Calculated properties

| Crystal | Space group | Case | Theory | Result |
|---|---|---|---|---|
| BaPbZr2O6 | No. 123 | +1.5% uniaxial strain along [110] | PET-OMat-S (machine-learned potential) | energy relative to the unstrained cell 2.112 meV/atom; uniaxial stress, positive in tension 3.031 GPa |
| L12 LuAl3 | No. 221 | +2% biaxial strain in the (001) plane, other dimensions held | PET-OMAD-S (machine-learned potential) | energy relative to the unstrained cell 5.309 meV/atom; mean in-plane stress, positive in tension 2.761 GPa |
| FeNiB2 | No. 38 | -1.2% biaxial strain in the (001) plane | MACE-MPA-0 (machine-learned potential) | energy relative to the unstrained cell 2.790 meV/atom; mean in-plane stress, positive in tension -4.851 GPa |
| Sn2Ge2S4TeSe3 | - | sheet, +0.8% biaxial strain in its plane | DFT (PBEsol) | energy relative to the unstrained cell 1.217 meV/atom; mean in-plane stress, positive in tension 0.725 N/m |
| Pb2ZrTiO6 (lead zirconate titanate 50/50) | No. 38 | -2.25% biaxial strain in the (001) plane, other dimensions held | DFT (PBE) | energy relative to the unstrained cell 13.23 meV/atom; mean in-plane stress, positive in tension -6.718 GPa |
| MgCd2Zn2O5 | No. 12 | -2.25% uniaxial strain along [100] | DFT (PBE) | energy relative to the unstrained cell 2.783 meV/atom; uniaxial stress, positive in tension -3.362 GPa |
| MgTa2O6 | P42/mnm | +3.6% uniaxial strain along [001] | PET-MAD-S 1.6 (machine-learned potential) | energy relative to the unstrained cell 13.42 meV/atom; uniaxial stress, positive in tension 10.47 GPa |
| TaNbC2 | No. 174 | +0.75% uniaxial strain along [0001] | PET-OMat-S (machine-learned potential) | energy relative to the unstrained cell 1.091 meV/atom; uniaxial stress, positive in tension 3.759 GPa |